First-principles data

amorphous SiO2 with 4.1×10¹⁴ OH/cm², reaction O-[C3H9Si]* + HfCp(OMe)3 → O-Hf(C5H5)(OMe)2* + [C3H9Si]OMe (HfCp(OMe)3 = (cyclopentadienyl)trimethoxohafnium) at a full inhibitor layer of (dimethylamino)trimethylsilane (bound by SiMe3(NMe2) + H* → SiC3H9* + C2H7N; 2.8 per nm²), less one molecule per cell,, surface cell area 1.45 nm², p = 10 Pa; transition-state theory on optB88-vdW//r²SCAN+rVV10 (remark: not checked against measurements; an unconfirmed saddle; one patch of a glass that a learned potential made; the separated products may be too high; the slab has a lower form; with estimated vibrations); log10 of the site-normalised net rate (s⁻¹) at 150 °C, parallel reactions not considered: -16.3; log10 of the site-normalised net rate (s⁻¹) at 250 °C, parallel reactions not considered: -14.2; log10 of the site-normalised net rate (s⁻¹) at 350 °C, parallel reactions not considered: -12.8